DFT results

Formula, Symmetry, Method, Result
Cu6Pt5, P1, RPBE, adsorption energy of atomic oxygen at the GGA-RPBE level 1.179 eV; ΔE_OOH* (RPBE) 3.74 eV; O adsorption energy minus OOH adsorption energy (RPBE) -2.56 eV
gamma AlTi (110) surface, -, RPBE, adsorption energy of atomic oxygen at the GGA-RPBE level -1.544 eV